First-principles data

| compound | symmetry | case | method | remark | result |
|---|---|---|---|---|---|
| InBr$_{3}$ | No. 148 | Cu$_{i}$ defect | r²SCAN+rVV10 with HSE06 band edges | further charges may be stable | number of unpaired spins in charge state +2 1; number of unpaired spins in charge state +1 0.00; number of unpaired spins in charge state 0 1 |
| rutile (TiO$_{2}$) | - | Al$_{i}$ defect | r²SCAN with HSE06 band edges | further charges may be stable | emission FWHM at 300 K for hole capture in charge state +2 0.58 eV |
| InBi$_{2}$AgS$_{5}$ | No. 36 | N$_{S}$ defect, under growth conditions most conducive to the defect, on the 4a site at (0, 0.15, 0.92) | r²SCAN with HSE06 band edges | further charges may be stable | defect formation energy at the valence band maximum (q = +1) 2.60 eV; defect formation energy at the valence band maximum (q = -1) 3.44 eV |
| NiNb$_{2}$Se$_{2}$S$_{4}$ | No. 12 | - | r²SCAN+rVV10 | - | mean atomic volume 19.8 Å^3/atom |
| RbZn(HSeO3)2Cl | P2/c | N on O's site, site 4g at 0.25 0.45 0.12 | r²SCAN with HSE06 band edges | - | (1+/0) charge transition level above the VBM 0.81 eV; (1+/0) charge transition level below the CBM 5.09 eV; (0/1−) charge transition level above the VBM 1.63 eV; (0/1−) charge transition level below the CBM 4.27 eV |
| CuIn2PSe2 | I-4m2 | (116) surface, ending in Se over CuIn2P, from the bulk band edges | hybrid DFT (HSE06) | - | IP 5.42 eV |
| NiLa$_{2}$O$_{4}$ (100) | No. 138 | terminated by a half layer of O over O | r²SCAN+U | - | sphere-integrated magnetic moment of the topmost nickel atoms 1.58 μ_B |
| ZrNb3C4 | R-3m | (01-12) surface, ending in half a plane of ZrNb over 2 C | DFT (r2SCAN) | - | vacuum work function 2.49 eV |